{"compound": "HfTiSi", "space_group": "P4/nmm, no. 129", "method": "r²SCAN", "mean density of states in a window of roughly ±0.2 eV centred on E_F [states/eV per atom]": 0.778}
{"compound": "HfTiTe4", "space_group": "P2/m, no. 10", "method": "optB88-vdW", "remark": "without LO-TO splitting", "ω_max(Γ) [cm⁻¹]": 226}
{"compound": "Hf5In2", "space_group": "C2/m", "system": "(100) surface, 12.6 Å film", "method": "HSE06", "remark": "doubtful: it includes the strain energy of another functional's geometry", "surface formation energy [J/m2]": 2.0}
{"compound": "RbGeVCl6", "space_group": "P312, no. 149", "method": "MACE-MPA-0+D3(BJ) (machine-learned potential)", "bulk modulus K [GPa]": 15}